Calculated properties

Compound & System & Method & Remark & Result \\
\hline
amorphous InGaO_x (In/Ga = 1/2) & O atom (neighbours Ga at 1.92 Å (which has 4 O), Ga at 1.95 Å (4 O), Ga at 2.03 Å (5 O), In at 2.59 Å (6 O); 3.77 Å from the defect) at interstitial H (charge -1; as H on metal; nearest metals Ga at 1.5 Å, In at 2.7 Å, Ga at 2.8 Å, Ga at 3.5 Å and Ga at 3.6 Å) & HSE06 on r2SCAN geometries & such values missed their lab check; a learned potential made the glass; usually not the lowest form at this charge; includes a lasting rearrangement of the glass & ¹⁷O quadrupole coupling C_Q (eQV_zz/h) 4.06 MHz; quadrupolar asymmetry parameter η$_{Q}$ 0.57 \\
amorphous InGaO_x (In/Ga = 1/5) & O atom (bonded to 1 In and 2 Ga; 4.00 Å from the defect) at an O vacancy holding one H (charge +1; as H on metal; the missing O was bonded to 3 Ga; nearest metals Ga at 2.0 Å, Ga at 2.1 Å, Ga at 2.2 Å, In at 3.5 Å and In at 3.7 Å) & HSE06 on r2SCAN geometries & such values missed their lab check; a learned potential made the glass & ¹⁷O quadrupole coupling C_Q (eQV_zz/h) 5.09 MHz \\
amorphous InGaO_x (In/Ga = 2/1) & O atom (bonded to 3 In and 1 Ga; 3.90 Å from the defect) at interstitial H (charge -1; as a hydroxyl; nearest metals In at 2.4 Å, In at 2.5 Å, In at 2.5 Å, In at 2.6 Å and Ga at 3.0 Å) & LAK on r2SCAN geometries & such values missed their lab check; a learned potential made the glass; metals trap two of the electrons, and in HSE06 such forms are almost never as stable as charge +1; includes a lasting rearrangement of the glass & ¹⁷O quadrupole coupling C_Q (eQV_zz/h) -1.76 MHz \\
a-In–Ga–Zn–O with cation ratio In:Ga:Zn = 2:3:1 & O atom (bonded to 1 Ga and 2 Zn at 1.78 to 1.95 Å), no defects, quench #4 & LAK on r2SCAN geometries & such values missed their lab check; a learned potential made the glass & ¹⁷O quadrupole coupling C_Q (eQV_zz/h) 4.85 MHz \\
amorphous GaZnO_x (Ga/Zn = 2/1) & O atom (neighbours Zn at 1.95 Å (which has 4 O), Ga at 2.02 Å (4 O), Zn at 2.05 Å (4 O), Zn at 2.12 Å (4 O); 3.97 Å from the defect) at an O vacancy (charge +2; the missing O was bonded to 3 Ga; nearest metals Ga at 2.5 Å, Ga at 3.3 Å, Zn at 3.3 Å, Zn at 3.4 Å and Ga at 3.5 Å) & r²SCAN & such values missed their lab check; a learned potential made the glass; includes a lasting rearrangement of the glass & ¹⁷O quadrupole coupling C_Q (eQV_zz/h) -3.96 MHz; quadrupolar asymmetry parameter η$_{Q}$ 0.44 \\